Calculated properties

When AgPtH2Cl8 [C2/m] is calculated with r²SCAN+rVV10 shifted to the HSE06 gap, the refractive index in the long-wavelength limit is 2.31, the electronic dielectric constant is 5.32, the birefringence Δn at long wavelengths is 0.715, the birefringence (λ = 589 nm) is 1.754, the photon energy at which the direct absorption coefficient reaches 1 μm⁻¹ is 1.24 eV and the calculated absorption onset relative to the band gap is 0.10 eV.